{"compound": "ordered NiGe0.5Si0.5 (100)", "space_group": "Pmn2_1", "system": "10.1 Å thin film", "method": "PBEsol", "density of states within about 0.2 eV of the Fermi level [states/eV per atom]": 0.378}
{"compound": "niobium disulfide", "space_group": "I4_1/amd", "method": "r2SCAN", "density of states within about 0.2 eV of the Fermi level [states/eV per atom]": 0.349}